polar o-Hf$_{0.75}$Zr$_{0.25}$O$_{2}$ with 12.5% of the cations replaced by Ga and 3.12% of the O sites left vacant as compensation, fully relaxed (zero stress), one Hf$_{21}$Zr$_{7}$Ga$_{4}$O$_{62}$ SQS realization, single ferroelectric domain, Voigt axes 1 ∥ long lattice vector and 3 ∥ P counted from fluorite by LDA (remark: not checked against measurements) => d33 piezoelectric coefficient -2.4 pm/V, d31 piezoelectric coefficient -1.2 pm/V, d32 piezoelectric coefficient -3.0 pm/V, d15 piezoelectric coefficient -1.2 pm/V, d24 piezoelectric coefficient 10.6 pm/V, substrate-clamped piezoelectric response d33,f along c -3.75 pm/V
wurtzite Zn$_{0.67}$Mg$_{0.33}$O doped with Sc (12.5% of cation sites), charge-compensated by cation vacancies (6.25% of cation sites), 0 GPa, Zn$_{23}$Mg$_{16}$Sc$_{6}$O$_{48}$ quasirandom supercell, single configuration, one polar domain by PBEsol (remark: the same calculation in r2SCAN+rVV10 missed its lab check; uncertain, as one strain is very soft; functionals disagree widely) => d33 piezoelectric coefficient 69.0 pm/V
polar Pca2₁ phase of HfO$_{2}$ with 3.12 cat.% Ca and 6.25 cat.% Ta, fully relaxed (zero stress), one Hf$_{29}$Ta$_{2}$CaO$_{64}$ SQS realization, single ferroelectric domain, Voigt axes 1 ∥ long lattice vector and 3 ∥ P counted from fluorite by r²SCAN (remark: not checked against measurements) => d33 piezoelectric coefficient -1.5 pm/V, d31 piezoelectric coefficient -4.1 pm/V, d32 piezoelectric coefficient -1.7 pm/V, d15 piezoelectric coefficient -3.1 pm/V, d24 piezoelectric coefficient 7.0 pm/V, substrate-clamped piezoelectric response d33,f along c -3.14 pm/V
polar o-ZrO$_{2}$ with 6.25% of the cations replaced by Tm and 1.56% of the O sites left vacant as compensation, fully relaxed (zero stress), one Zr$_{30}$Tm$_{2}$O$_{63}$ SQS realization, single ferroelectric domain, Voigt axes 1 ∥ long lattice vector and 3 ∥ P counted from fluorite by LDA (remark: not checked against measurements) => d33 piezoelectric coefficient -3.3 pm/V, d31 piezoelectric coefficient 0.7 pm/V, d32 piezoelectric coefficient -3.3 pm/V, d15 piezoelectric coefficient -1.0 pm/V, d24 piezoelectric coefficient 9.6 pm/V, substrate-clamped piezoelectric response d33,f along c -4.26 pm/V
polar orthorhombic (Pca21) Hf0.5Zr0.5O2 with Sr on 6.25% of the cation sites and W on 6.25% of the cation sites, stress-free, one quasi-random Hf14Zr14Sr2W2O64 cell, single domain, axis 1 the long one and 3 along the polarization as counted from fluorite by r2SCAN+rVV10 (remark: not checked against measurements) => d33 piezoelectric coefficient -3.1 pm/V, d31 piezoelectric coefficient -4.9 pm/V, d32 piezoelectric coefficient -2.1 pm/V, d15 piezoelectric coefficient -3.5 pm/V, d24 piezoelectric coefficient 8.7 pm/V, substrate-clamped piezoelectric response d33,f along c -5.22 pm/V